Computed values

MACE-MPA-0 (machine-learned potential) predicts that CsCl-type AlPd (+3.38% shear, axes [110] and [001]) has a lowest zone-centre optic mode frequency (negative when imaginary) of 189.1 cm^-1.

r2SCAN predicts that BeK2Cs2Sb2 (R-3m, No. 166) has a lowest zone-centre optic mode frequency (negative when imaginary) of 20.04 cm^-1, an orientation-averaged phonon thermal conductivity at room temperature of 0.459 W/(m K), a phonon thermal conductivity perpendicular to the c-axis at room temperature of 0.463 W/(m K), a κ_L along the c axis at room temperature of 0.451 W/(m K) and a directionally averaged lattice thermal conductivity at room temperature without isotope scattering of 0.459 W/(m K).

r2SCAN+D3(BJ) predicts that Freon 13 (Cmc2_1, No. 36) (4 GPa) has a lowest zone-centre optic mode frequency (negative when imaginary) of 55.67 cm^-1.

SOGGA predicts that SnBaN2 (I-42d, No. 122) has a lowest zone-centre optic mode frequency (negative when imaginary) of 97.20 cm^-1, an average ε_∞ of 7.063 and a directionally averaged long-wavelength refractive index of 2.658.